Simulation summary

formula  space group  functional  result
Ce6Pd6P17  I-43m  r²SCAN  unscreened intraband plasma energy 1.44 eV; lowest plasmon frequency 16.38 eV; solar-weighted absorptance of an optically thick sample 56 %; T_vis of a 10 nm film 24 %; interband ε2 averaged over 800–2500 nm 10
ordered NaI₀.₂Br₀.₈  I4/mmm  HSE06  computed Eg^dir 4.99 eV; computed Eg (with SOC) 4.66 eV; computed smallest direct gap including spin–orbit coupling (SOC) 4.66 eV